pristine (0001) facet of α-phase Al2O3, surface Al atom (bonded to 3 O, and to N of the adsorbate; 0.3 Å above the adsorbate-free surface's top heavy atom) beside intact adsorbed N2H4, surface coverage 0.73 nm⁻² / r2SCAN+rVV10 / length of the shortest aluminum–oxygen bond 1.71 angstrom / maximum bond distance r_max(Al–O) 1.72 angstrom / surface–adsorbate Al–N bond length 1.96 angstrom